Within r²SCAN, BaCa3S4 [Cmmm] (Imma order) is found to have a ΔH_f of -2.39 eV/atom.
Within r²SCAN, CuGeF6 [P-31c] is found to have a ΔH_f of -2.29 eV/atom.
CaPb4Te2Se3 [Cm] was studied in PET-OMat-S (machine-learned potential), where its ΔH_f equals -0.76 eV/atom.
Y2TaNbPb2 [P-4m2] was studied in GGA-PBEsol, where its ΔH_f equals -0.23 eV/atom.
Within GGA-PBEsol, TaRuCoGa [P-42m] is found to have a ΔH_f of -0.41 eV/atom.
Within RPA@r2SCAN, TaTiNbMo5 [I4mm] is found to have a ΔH_f of -0.11 eV/atom.
Ag3Zn2F7 [I4/mmm] was studied in PET-MAD-S 1.6 (machine-learned potential), where its ΔH_f equals -1.87 eV/atom.
C6H3I2NTe3 [P-1] was studied in GGA-PBEsol (remark: doubtful: it includes the strain energy of another functional's geometry), where its ΔH_f equals 0.30 eV/atom.
Ca4RhAg3 [R-3m] was studied in HSE, where its ΔH_f equals -0.30 eV/atom.
Within MACE-MPA-0 (machine-learned potential), KAu2AsO4 [I222] is found to have a ΔH_f of -0.97 eV/atom.
Within MS-PBEl, RaSrBiSbO6 [F-43m] is found to have a ΔH_f of -1.91 eV/atom.
Within SevenNet-0 (machine-learned potential), PbSi6C3Ge4 [Cm] is found to have a ΔH_f of 0.16 eV/atom.
SrIr4P3 [P4/mmm] was studied in PET-OMat-S (machine-learned potential), where its ΔH_f equals -0.67 eV/atom.
Cu2HgSnS2Se2 [C2] was studied in r²SCAN, where its ΔH_f equals -0.36 eV/atom.
MnFe4Ni15 [P4/mmm] was studied in r²SCAN, where its ΔH_f equals -0.15 eV/atom.
Within HSE, BaSr2MgAs2O [I4mm] is found to have a ΔH_f of -1.49 eV/atom.